Calculated properties

Task: estimate the HSE06 on r²SCAN geometries result for an O atom (bonded to 3 In and 1 Zn; to 2 In and 2 Zn without the defect; 3.05 Å from the defect) at an O vacancy holding one H (charge -1; as H on metal; the missing O was bonded to 4 Zn; nearest metals Zn at 1.6 Å, Zn at 1.6 Å, Zn at 1.8 Å, Zn at 2.1 Å and Zn at 3.3 Å) in amorphous In-Zn oxide (In:Zn = 1:2) (remark: such values missed their lab check; a learned potential made the glass; it may ionize in a larger cell; metals trap two of the electrons, and in HSE06 such forms are almost never as stable as charge +1; the sign means little, as η is near 1).
Answer: quadrupole coupling C_Q of ¹⁷O -1.14 MHz

Task: estimate the DFT (r2SCAN) result for an O atom (bonded to 3 In at 2.06 to 2.13 Å) in a-In-Ga-O (cation ratio In:Ga = 2:1) (defect-free, quenched sample 4) (remark: such values missed their lab check; a learned potential made the glass).
Answer: quadrupole coupling C_Q of ¹⁷O 5.42 MHz and field-gradient asymmetry η 0.38

Task: estimate the LAK on r²SCAN geometries result for an O atom (bonded to 3 Ga; 3.39 Å from the defect) at an O vacancy (charge 0; the missing O was bonded to 4 Ga; nearest metals Ga at 1.9 Å, Ga at 1.9 Å, Ga at 2.4 Å, Ga at 2.8 Å and Ga at 3.1 Å) in a-In-Ga-O (cation ratio In:Ga = 1:5) (remark: such values missed their lab check; a learned potential made the glass; includes a lasting rearrangement of the glass).
Answer: quadrupole coupling C_Q of ¹⁷O 2.94 MHz

Task: estimate the DFT (r2SCAN) result for an O atom (bonded to 3 Ga at 1.83 to 2.09 Å) in amorphous Ga-Zn oxide (Ga:Zn = 5:1) (defect-free, quenched sample 8) (remark: such values missed their lab check; a learned potential made the glass).
Answer: quadrupole coupling C_Q of ¹⁷O 4.94 MHz and field-gradient asymmetry η 0.72

Task: estimate the LAK on r²SCAN geometries result for an O atom (bonded to 1 Ga and 2 Zn; 3.34 Å from the defect) at an O vacancy (charge 0; the missing O was bonded to 1 Ga and 2 Zn; nearest metals Zn at 1.3 Å, Ga at 1.6 Å, Zn at 1.7 Å, Zn at 3.4 Å and Ga at 3.5 Å) in a-Ga-Zn-O (cation ratio Ga:Zn = 1:2) (remark: such values missed their lab check; a learned potential made the glass).
Answer: quadrupole coupling C_Q of ¹⁷O 4.89 MHz

Task: estimate the HSE06 on r²SCAN geometries result for an O atom (bonded to 2 In and 1 Zn; 2.89 Å from the defect) at interstitial H (charge -1; as a hydroxyl; nearest metals In at 2.6 Å, In at 2.6 Å, In at 2.7 Å, Zn at 2.9 Å and In at 2.9 Å) in a-In-Zn-O (cation ratio In:Zn = 5:1) (remark: such values missed their lab check; a learned potential made the glass; it may ionize in a larger cell; metals trap two of the electrons, and in HSE06 such forms are almost never as stable as charge +1; includes a lasting rearrangement of the glass; the sign means little, as η is near 1).
Answer: quadrupole coupling C_Q of ¹⁷O -4.19 MHz

Task: estimate the LAK on r²SCAN geometries result for an O atom (bonded to 3 Ga; 3.05 Å from the defect) at an O vacancy (charge 0; the missing O was bonded to 3 Ga; nearest metals Ga at 1.6 Å, Ga at 1.6 Å, Ga at 2.7 Å, Ga at 3.1 Å and Ga at 3.6 Å) in amorphous Ga2O3 (a-Ga2O3) (remark: such values missed their lab check; a learned potential made the glass).
Answer: quadrupole coupling C_Q of ¹⁷O 5.85 MHz

Task: estimate the HSE06 on r²SCAN geometries result for an O atom (bonded to 3 Ga at 1.83 to 1.89 Å) in non-crystalline In–Ga–Zn oxide with [In]:[Ga]:[Zn] = 3:2:1 (defect-free, quenched sample 5) (remark: such values missed their lab check; a learned potential made the glass).
Answer: quadrupole coupling C_Q of ¹⁷O 5.37 MHz